Computed values

formula; symmetry; system; functional; remark; result
trigonal ordered Cd0.25Zn0.75Se0.5Te0.5; P3m1; Sb-for-Te substitution (next to 3 Cd and 1 Zn), 25% Sb doping; DFT-PBEsol; -; calculated HOMO-LUMO gap 0.000 eV
orthorhombic CuSiO3 (copper metasilicate); Pmma; Pt-for-Cu substitution, 1 in every 6 substituted; DFT-HSE06; not the ground state; "calculated HOMO-LUMO gap 3.157 eV; total magnetic moment per cell 5 Bohr magnetons; highest spin magnetic moment among all atomic sites 0.762 Bohr magnetons"
hexagonal InGaO3; P63/mmc; P substituting for In, 1 in 8; DD-r²SCANH; -; calculated HOMO-LUMO gap 2.542 eV
CdZnSeTe; Pmn21; In substituting for Zn, 1 in 8; DFT-PBEsol; -; calculated HOMO-LUMO gap 0.000 eV
monoclinic SnCdPb6S8; P2/m; neutral Sn-on-S antisite defect (next to 1 Cd and 5 Pb), 32-site supercell; DFT (LDA); -; calculated HOMO-LUMO gap 0.000 eV
cubic Bi4Si3O12 (bismuth orthosilicate); I-43d; Co-for-Si substitution, 1 in every 6 substituted; DD-r²SCANH; -; "calculated HOMO-LUMO gap 3.373 eV; total magnetic moment per cell 5 Bohr magnetons; highest spin magnetic moment among all atomic sites 3.299 Bohr magnetons"
SrBi2O6; P-31m; -; DFT-HSE06; -; calculated HOMO-LUMO gap 2.725 eV
hexagonal In3CoY8; P6_3mc; neutral Y-on-In antisite defect, 24-site supercell; DFT-HSE06; -; calculated HOMO-LUMO gap 0.036 eV
Bi2O2Te; I4/mmm; Sn substituting for Bi, 1 in 10; vdW-DF2; -; calculated HOMO-LUMO gap 0.000 eV
VP2O7; P1; -; r²SCAN+D3(BJ)-ATM; -; calculated HOMO-LUMO gap 2.001 eV
scheelite-type zirconium silicate; -; Ru-for-Zr substitution, 1 in every 4 substituted; DFT-HSE06; -; "calculated HOMO-LUMO gap 2.178 eV; total magnetic moment per cell 2 Bohr magnetons; highest spin magnetic moment among all atomic sites 1.416 Bohr magnetons"
orthorhombic CuBa2F6; Cmce; -; r²SCAN0; -; "calculated HOMO-LUMO gap 6.262 eV; highest spin magnetic moment among all atomic sites 0.850 Bohr magnetons"
triclinic BiIn9Y6La3Te17; P1; -; TM; -; calculated HOMO-LUMO gap 0.000 eV
monoclinic ordered Ga0.625Al0.375As0.75Sb0.25; Pm; neutral Ga-on-Sb antisite defect (next to 1 Al and 3 Ga), 32-site supercell; optB88-vdW; -; calculated HOMO-LUMO gap 0.000 eV
orthorhombic ordered Cd0.5Hg0.5Se0.5Te0.5; Pmc2_1; P-for-Te substitution, 25% P doping; OFR2; -; calculated HOMO-LUMO gap 0.000 eV
rhombohedral Na5H4F; R-3m; neutral Na self-interstitial, 30-site supercell; DFT-HSE06; -; calculated HOMO-LUMO gap 0.000 eV
monoclinic ordered In0.25Al0.75As0.25Sb0.75; Pm; Zn-for-Al substitution (next to 1 As and 3 Sb), 1 in every 12 substituted; DFT (LDA); -; calculated HOMO-LUMO gap 0.000 eV
triclinic GaIn6As6Sb; P1; neutral As self-interstitial, 28-site supercell; r²SCAN+D4; -; calculated HOMO-LUMO gap 0.000 eV
monoclinic ordered Sn0.375Ge0.625Se0.375Te0.625; Pm; Sb-for-Sn substitution (site 3 of 3), 1 in every 6 substituted; DFT-r2SCAN; -; calculated HOMO-LUMO gap 0.000 eV
rhombohedral CrIn2ScO6; R3; Sn-for-In substitution (site 2 of 2), 1 in every 8 substituted; DFT-r2SCAN; -; calculated HOMO-LUMO gap 0.000 eV
trigonal BiAg6La6Sb5; P321; intermediate defect pair; DFT-PBEsol; -; calculated HOMO-LUMO gap 0.000 eV
orthorhombic VMgO3; Cmcm; Ti-for-vanadium substitution, 1 in every 6 substituted; DFT-HSE06; -; "calculated HOMO-LUMO gap 4.004 eV; total magnetic moment per cell 5 Bohr magnetons; highest spin magnetic moment among all atomic sites 0.794 Bohr magnetons"
monoclinic VSrSi2O7; P2_1/m; In-for-vanadium substitution, 1 in every 4 substituted; DFT-HSE06; -; "calculated HOMO-LUMO gap 0.442 eV; total magnetic moment per cell 2 Bohr magnetons; highest spin magnetic moment among all atomic sites 1.025 Bohr magnetons"
monoclinic Cd3PbS4; Pm; As-for-S substitution (next to 3 Cd), 1 in every 16 substituted; HISS; -; "calculated HOMO-LUMO gap 0.950 eV; total magnetic moment per cell 1 Bohr magnetons; highest spin magnetic moment among all atomic sites 0.297 Bohr magnetons"